Computed values

formula & symmetry & case & theory & remark & result \\
\hline
Ge2 Pd1 Pt1 S8 & C2/m & - & PET-OMat-S (machine-learned potential) & doubtful: it includes the strain energy of another functional's geometry & PdGeS$_{4}$–PtGeS$_{4}$ mixing energy (P2/m endmembers as reference) -0.814 meV/atom \\
Cl2 I1 V1 & Amm2 & Hf substitutional on vanadium ($\mathrm{Hf_{V}}$), 1 in 8 & r2SCAN+D3(BJ) & doubtful: the average over energy may be far from the value at the Fermi level itself, and can even change the other way & density of states within about 0.4 eV of the Fermi energy 0.327 states/eV per atom \\
Ba1 Ca1 Sb2 Sn1 & C2 & - & r²SCAN & doubtful: it includes the strain energy of another functional's geometry & Ba$_{2}$SnSb$_{2}$–Ca$_{2}$SnSb$_{2}$ mixing energy (Immm endmembers as reference) 41.40 meV/atom \\
Cd1 Cl6 Na2 Pb1 & R3 & neutral Na monovacancy ($\mathrm{V_{Na}}$) (site 1 of 2), 30-atom cell & r2SCANh & - & theoretical max. energy gap near E$_{F}$ 3.780 eV; theoretical HOMO-LUMO gap 0.388 eV; total magnetic moment per cell 1 μ_B; largest on-site spin moment 0.172 μ_B \\
Au2 Eu1 Ge2 & I4/mmm & - & HSE06 & - & theoretical bandgap energy 0.0 eV \\
B8 V1 W3 & P6/mmm & - & PBEsol & - & ΔE$_{f}$ -0.3 eV/atom \\
CaLaS2 & - & (110) film, about 12 Å thick ({100} on the underlying cubic axes), with Mg for the outermost Ca & r²SCAN & - & theoretical bandgap energy 0.0 eV \\
Ca2 Cd1 O3(10$\bar{1}$0) slab & P$\bar{3}$m1 & 5.9 Å film & r²SCAN & - & theoretical bandgap energy 1.9 eV \\
PtBiS & P213 & - & r²SCAN & - & ΔE$_{f}$ -0.4 eV/atom \\
Al4P2BiAs & I-4 & - & PET-MAD-S 1.6 (machine-learned potential) & - & B$_{0}$ 65 GPa \\
Au7 Ca1 & Fm$\bar{3}$m & neutral Ca monovacancy ($\mathrm{V_{Ca}}$), 32-atom cell, Au-rich & PBEsol & doubtful & E$_{f}$ 0.4 eV \\
Ni3 S4 & I4$_{1}$/amd & Mn substitutional on Ni ($\mathrm{Mn_{Ni}}$) (4-fold site), 1 in 12 & LAK & - & density of states within about 0.4 eV of the Fermi energy 0.525 states/eV per atom \\
Cu1 Pd3 Zn1 & Cmcm & - & TM & doubtful & density of states within about 0.2 eV of the Fermi energy 0.443 states/eV per atom \\
Co1 Rh1 Sn1 Ti1(110) slab & F$\bar{4}$3m & 4.4 Å film & PBEsol & not the ground state & avg. NN distance r$_{NN}$ 2.367 Å; film thickness (nucleus to nucleus) 2.710 Å; shortest interatomic contact 2.202 Å \\
As1 Cu2 Ga1 Se4(100) slab & I$\bar{4}$2m & 8.5 Å film & BEEF-vdW & - & E$_{vac}$ − E$_{F}$ 4.9 eV \\
La1 O3 Y1(10$\bar{1}$1) slab & P6/mmm & 12.1 Å film & HSE12 & doubtful: it includes the strain energy of another functional's geometry & surface energy γ 0.8 J/m² \\